DFT results

We ran DFT-PBE on substitutional Pb on the Na site in sodium palladium oxide (NaPd3O4) (space group Pm-3n) (1/4 substitution) and found that its lattice parameter a is 5.790 Å and its relative variation of the volume per atom is 3.291 %. We ran DFT (LDA) on the (001) surface of BC8 carbon (film thickness: 6.7 Å, termination: H) and found that its E_vac − E_CBM is 1.19 eV. When substitutional As on the Te site (next to 1 Mo and 2 Re) in Mo1 Re1 S2 Te2 (space group Imm2) (1/8 substitution) is calculated with DFT (LDA), the electronic DOS in a window of about ±0.4 eV centered on the Fermi energy is 0.377 states/eV per atom. We ran DFT (LDA) on the (001) surface of cubic vanadium monocarbide (10.3 Å slab) and found that its electronic DOS in a window of about ±0.2 eV centered on the Fermi energy is 0.556 states/eV per atom.